* MoPt15N32 (space group R-3): r2SCAN+D3(BJ) (remark: doubtful: the moment doesn't fit the electron count, so bands are partly filled on this k-mesh) maximum local spin moment 1.610 μ_B
* HgFeC4N4S4 (space group I-4): r²SCAN maximum local spin moment 3.361 μ_B